Computed values

the gas-phase ion-pair formation e⁻ + SnCl4 → SnCl3⁺ + Cl⁻ + e⁻; CCSD(T)//ωB97X-D3(BJ) (remark: not checked against measurements); thermochemical threshold energy at 0 K 8.71 eV
bond scission of adsorbed CH2 that gives CH* and H* on molybdenum (110); rev-vdW-DF2; C-H distance in the transition state (breaking bond) 1.51 Å; magnitude of the transition state's imaginary frequency (rigid slab) 917 cm-1; net Bader charge on the adsorbate in the transition state -1.00 e; zero-point correction to the forward barrier -0.07 eV
clean Si0.5Ge0.5(100)-p(2×2) with buckled dimers, GeH4 adsorbed, in-plane cell area 1.22 nm²; HSE06-D3(BJ)//r2SCAN+rVV10 (remark: not checked against measurements; one random arrangement of the alloy); molecular adsorption energy (negative if bound) -0.60 eV
clean Rh(111), N atom (bonded to O and N, and to Rh of the surface) of intact adsorbed N2O, adsorbate coverage of 1.01 per nm²; PBEsol ΔSCF on r2SCAN+rVV10 geometries (remark: at best metastable, as a reacted form is lower); core-level N 1s binding energy (from the Fermi level, calibrated to one measured line) 401.05 eV
two-atom system of uncharged I and Ta in free space, lowest-energy state found, with respect to the isolated atoms; scalar-relativistic MP2 (remark: not checked against measurements); interaction energy (0.6 Å apart) 2248.5 eV; interaction energy (0.7 Å apart) 1283.3 eV; interaction energy (0.8 Å apart) 757.9 eV; interaction energy (0.9 Å apart) 468.6 eV; interaction energy (1 Å apart) 300.5 eV
amorphous SiO2 with 4.1 OH per nm², surface O atom (bonded to Si, and to Si of the adsorbate; 0.5 Å below the adsorbate-free surface's top heavy atom) beside the adsorbed product of the step O-H* + Si(nPr)(OMe)3 → O-Si(nPr)(OMe)2* + MeOH, coverage 0.69 per nm²; HSE06 ΔSCF on r2SCAN+rVV10 geometries (remark: its lab check passed, but had no case like this; one small patch, and a learned potential made the glass; the surface is metastable, as it has a lower form; the product may have lower forms); core-level O 1s binding energy (from the vacuum level of the adsorbate-free surface, calibrated to one measured line) 538.24 eV; core-level O 1s binding-energy shift (relative to the substrate's own line) 0.07 eV
amorphous indium gallium zinc oxide with an atomic ratio of In:Ga:Zn = 4:2:3, O atom (bonded to 2 In, 1 Ga and 1 Zn; 3.75 Å from the defect) at interstitial H (charge -1; as H on metal; nearest metals In at 1.8 Å, Zn at 1.8 Å, Ga at 2.8 Å, In at 2.9 Å and Zn at 3.0 Å); r²SCAN (remark: not checked against measurements; a learned potential made the glass; usually not the lowest form at this charge; without the cell's charged background, about 0.2 eV higher per unit of positive charge; with the core hole its sign may differ); initial-state O 1s binding-energy shift (relative to its element's mean in the defect-free film) -0.24 eV; initial-state O 1s binding-energy shift (relative to the same atom without the defect) -0.30 eV
clean Cu(111), C atom (bonded to 3 H and O) of intact adsorbed SiMe3(OMe), adsorbate coverage of 1.14 per nm²; RPBE ΔSCF on r2SCAN+rVV10 geometries (remark: its lab check passed, but had no case like this); core-level C 1s binding energy (from the Fermi level, calibrated to one measured line) 286.14 eV
O(2×2)/Ru(0001) surface with hcp-site O at 1/4 ML coverage, surface O atom (bonded to Ru, and to B of the adsorbate; 0.9 Å above the adsorbate-free surface's top heavy atom) beside reacted BH3 (split into BH2 (on O and Ru) and H (on Ru)), adsorbate coverage of 0.99 per nm²; r2SCAN ΔSCF on r2SCAN+rVV10 geometries (remark: its lab check passed, but had no case like this; other products may be lower); core-level O 1s binding energy (from the Fermi level, calibrated to one measured line) 529.37 eV
dissociation of ClO2 into ClO and O in the gas phase; CCSD(T)//ωB97X-D3(BJ) (remark: not checked against measurements); bond dissociation energy at 0 K 2.42 eV
amorphous indium gallium zinc oxide with an atomic ratio of In:Ga:Zn = 2:1:1, O vacancy (charge +1; the missing O was bonded to 1 In, 1 Ga and 1 Zn; nearest metals Zn at 1.7 Å, Ga at 2.0 Å, In at 2.2 Å, Ga at 2.8 Å and Zn at 3.5 Å); HSE (remark: not checked against measurements; a learned potential made the glass; it may ionize in a larger cell); energy relative to the mean of the two neighbouring charge states (positive if this form is never stable) 0.81 eV
molybdenite (MoS2) (P63/mmc, no. 194), O incorporated on the S sublattice, μi = μi(pure element) for every species; r2SCAN+rVV10 with HSE06 band edges (remark: not checked against measurements); formation energy with Fermi level in mid gap -1.23 eV; most stable charge with Fermi level in mid gap 0.00 e
CHC* dissociation to C2* + H* on the CoSi(100) surface exposing both Co and Si; rev-vdW-DF2 (remark: this method missed its lab check); activation barrier from the adsorbed reactant 0.83 eV
the gas-phase dissociative ionization e⁻ + HfCl(OH)3 → Hf(OH)3⁺ + Cl + 2 e⁻; r2SCAN-D4//ωB97X-D3(BJ) (remark: not checked against measurements); thermochemical threshold energy at 0 K 11.82 eV
methylated silica glass (SiCOH) with three Si atoms for every two methyl groups (simulation cell Si27C18O45H54), reaction Si-CH3 + H2 → Si-H + CH4 of one molecule with one Si-CH3 bond, one bond chosen for product stability, 1.84 Å long, coordination 3 O + 1 C at the attacked Si and 3 H + 1 Si at the leaving C, angles to the bond at that C 107°, 112°, 113°; PBE0-D3(BJ) on r2SCAN+rVV10 geometries (remark: barely checked against measurements; the glass is a bond-switching model; other bonds change too; probably about 0.2 eV too low, to judge by coupled cluster on molecules); transition-state energy (relative to the free gas and the empty glass) 3.00 eV; activation barrier (from the molecule's lowest state beside the bond) 3.02 eV
an adlayer of OH on Ni/Si-terminated NiSi(010) (axes b < a < c), 1.16 nm² cell; RPBE//rev-vdW-DF2 (remark: not checked against measurements; at best metastable in rev-vdW-DF2; lies above a mixture of thinner and denser layers in rev-vdW-DF2); mean formation energy per adsorbate (7.8 per nm², against H2O(g) and H2(g)) -0.80 eV
InGaZnO4 (P2/m), Al on Ga's site next to interstitial O, Ga and Zn ordered in rows, charge +2; r²SCAN; Bader charge of O (one atom 1.2 Å from the defect's centre, the lower in value of 2 sorts there) -0.77 e; Bader charge of O (one atom 1.2 Å from the defect's centre, the higher in value of 2 sorts there) -0.17 e; Bader charge of O (one atom 1.3 Å from the defect's centre) -0.72 e; Bader charge of O (one atom 2.2 Å from the defect's centre) -1.44 e; Bader charge of O (one atom 2.5 Å from the defect's centre) -1.44 e; Bader charge of O (one atom 2.8 Å from the defect's centre) -1.42 e
the aqueous cleavage of the Si-N bond of Si(NH2)3-NHSiH3 (a cluster model of silicon nitride) by water (helped by H3PO4), 3 further explicit waters, etchant at 1 mol/L, an alternative to the lowest path found, associative path; r2SCAN-D4/SMD//B3LYP-D4 (remark: this method missed its lab check; ωB97M-V's Si-N barriers are far below those from measured etch rates); Gibbs energy barrier at 25 °C (largest rise from the reactants or any minimum reached first) 71.6 kJ/mol
reaction Ti(C6H6)2(g) + 3 [Al(CH3)2Cl]2(g) + 9/2 H2(g) → Al3Ti(s) + 3 Al(CH3)Cl2(g) + 2 C6H6(g) + 9 CH4(g); CCSD(T) with measured sublimation enthalpies and rev-vdW-DF2's formation energy of the solid; reaction enthalpy at 298 K -2.18 eV
amorphous In-Ga-Zn oxide (In:Ga:Zn = 5:1:3), O atom (bonded to 2 In and 1 Zn at 1.90 to 2.11 Å), defect-free, quenched sample 1; LAK on r2SCAN geometries (remark: such values missed their lab check; a learned potential made the glass); quadrupole coupling C_Q of ¹⁷O 3.68 MHz
two-atom system of uncharged K and Rb in free space, lowest-energy state found, with respect to the isolated atoms; scalar-relativistic ωB97M-V (remark: not checked against measurements); interaction energy (2 Å apart) 5.456 eV; interaction energy (2.2 Å apart) 2.850 eV; interaction energy (2.4 Å apart) 1.474 eV; interaction energy (2.6 Å apart) 0.712 eV; interaction energy (2.8 Å apart) 0.250 eV; interaction energy (3 Å apart) -0.060 eV
amorphous Ta2O5 with 4.7 OH per nm², reaction O-H* + Ru(EtCp)2 → O-Ru(EtCp)* + EtCpH (Ru(EtCp)2 = bis(ethylcyclopentadienyl)ruthenium) at a full inhibitor layer of ethanol (bound by EtOH + OH* → C2H5O* + H2O; 4.7 per nm²), less one molecule per cell,, 1.27 nm² cell, gas at 10 Pa; transition-state theory on r2SCAN+rVV10 (remark: not checked against measurements; from a constrained structure, not a true saddle; one patch of a glass that a learned potential made; the slab has a lower form; with estimated vibrations); log10 of the net rate per site in s⁻¹, ignoring competing reactions (150 °C) -13.6; log10 of the net rate per site in s⁻¹, ignoring competing reactions (250 °C) -11.5; log10 of the net rate per site in s⁻¹, ignoring competing reactions (350 °C) -10.0
the second transition state in the aqueous cleavage of the In-O bond of [In(OH)3-OSi(OH)3]⁻ (a cluster model of a silicate of In) by HF, 3 further explicit waters, etchant at 1 mol/L, a path on which the metal first binds the new group; at this point: 2 H transfers; B3LYP-D4/C-PCM; In-O distance (bond to the leaving group) 2.244 Å; magnitude of the imaginary frequency 234 cm-1
amorphous indium gallium zinc oxide with an atomic ratio of In:Ga:Zn = 3:1:2, H atom (neighbours In at 1.84 Å (which has 4 O), In at 2.25 Å (3 O); nearest O at 2.70 and 2.95 Å) at an O vacancy holding one H (charge 0; as H on metal; the missing O was bonded to 3 In; nearest metals In at 2.0 Å, In at 2.2 Å, In at 2.4 Å, Zn at 3.4 Å and Zn at 3.5 Å); LAK on r2SCAN geometries (remark: not checked against measurements; a learned potential made the glass; it may ionize in a larger cell; this form is never the stable one in HSE06); isotropic ¹H hyperfine coupling 51.6 MHz; principal ¹H hyperfine value (smallest in size) 44.1 MHz; principal ¹H hyperfine value (middle in size) 44.9 MHz; principal ¹H hyperfine value (largest in size) 65.6 MHz